GGA-PBEsol run on Y₂Ir₄NiGa₃ (C222), Rh substitutional on Ir (Rh_Ir) (site 1 of 3), 1 in 12 finished: energy of substitution = -0.29 eV
GGA-PBEsol run on SnGe3 (P2/m), (100) surface, 13.6 Å film, hydrogen-capped (remark: doubtful: a label or description may not fit the structure that was computed) finished: surface energy referenced to the bulk and molecular H₂ = 0.296 J/m2
r²SCAN+SOC run on Zr₂ZnN (P6₃/mmc), neutral Zr monovacancy (V_Zr), 32-atom cell, from the pure elements (remark: doubtful: it includes the strain energy of another functional's geometry) finished: energy of formation = 3.49 eV
M05-2X run on RbGaSbH (P3m1), neutral Ne interstitial (Neᵢ), 36-atom cell finished: computed widest band gap in the vicinity of the Fermi level = 3.907 eV, computed occupied-unoccupied gap = 3.907 eV
GGA-PBEsol run on Zr₂AlSi₂ (P1̄), Zn substitutional on Al (Zn_Al), 1 in 6 finished: electronic density of states near the Fermi level (within about 0.4 eV) = 0.407 states/eV per atom
PET-OMAD-S (machine-learned potential) run on Cs₂BaSn₂S₄ (C2/m) finished: cell volume per atom = 32.4 Å³/atom
GGA-PBEsol run on Cr6AlGe (Pm-3) finished: cell volume per atom = 11.7 Å³/atom
r2SCAN meta-GGA run on RbNaHg₂Br₆ (R3̄), (112̄0)-oriented surface, 3.6 Å film (remark: doubtful: the cells may differ in a second way, such as a distortion that only some of them made, so their differences needn't come from the stated change) finished: computed band gap E_g = 3.35 eV